vdW-DF2 predicts that AlMe3 adsorbed on Cu(100), with half a layer of Cl in fourfold hollows (c(2×2)) (coverage 0.99 × 10¹⁴ cm⁻², molecular state) (remark: not checked against measurements; may include a relaxation of the slab itself) has an adsorption energy with respect to half a free trimethylaluminum dimer of -0.24 eV.
rev-vdW-DF2//r2SCAN+rVV10 gives the reaction AlCH3(g) → AlCH3* (adsorption of a growth species) on adsorbate-free GaN(11-20) (1.14 nm² supercell) (remark: not checked against measurements) an adsorption energy (negative if bound) of -2.72 eV.
rev-vdW-DF2 on r2SCAN+rVV10 geometries predicts that one H2O molecule on a freestanding h-BN monolayer with one hydrogen-passivated nanopore (a six-atom hexagon removed, 6 rim atoms, one H per rim atom) (remark: r2SCAN+rVV10 missed its lab check on the few such cases measured) has an E_ads (physisorption, negative = bound) of -0.208 eV.
HSE06-D3//r2SCAN+rVV10 gives AlCl3 adsorbed on a β-Si3N4(0001) surface terminated with 6.0 OH nm⁻² and 6.0 NH nm⁻² (coverage 0.67 × 10¹⁴ cm⁻², molecular state) (remark: not checked against measurements; the surface is metastable, as it has a lower form; a bond of the surface opens) an adsorption energy E_ads, with ½ E(Al2Cl6) as the adsorbate reference of -1.59 eV.
HSE06-D3(BJ) on r2SCAN+rVV10 geometries predicts that one Xe atom on free-standing monolayer h-BN with a six-atom hole (one ring) whose 6 rim atoms each carry one H (remark: r2SCAN+rVV10 missed its lab check on the few such cases measured) has an E_ads (physisorption, negative = bound) of -0.193 eV.
RPBE//r2SCAN+rVV10 gives the reaction InCl(g) → InCl* (adsorption of a growth species) on H-covered GaP(001)-2×2 (one H on each dimer, 1.18 nm² cell) (remark: not checked against measurements) an adsorption energy (negative if bound) of -0.08 eV.
HSE06-D3//r2SCAN+rVV10 predicts that AlCl3 on the bare (001) surface of anatase TiO2 (coverage 0.78 × 10¹⁴ cm⁻², molecular state) (remark: not checked against measurements; partly dissociated, with a bond stretched by over 18%; the real surface's reconstruction is left out; a bond of the surface opens) has an adsorption energy E_ads, with ½ E(Al2Cl6) as the adsorbate reference of -4.11 eV.
rev-vdW-DF2 gives AlCl3 adsorbed on bare cubic TaN(100), distorted (coverage 0.65 per nm², intact) (remark: the same calculation in r2SCAN+rVV10 missed its lab check; the thin slab distorts; the surface is metastable, as it has a lower form) an adsorption energy E_ads, with ½ E(Al2Cl6) as the adsorbate reference of -2.35 eV.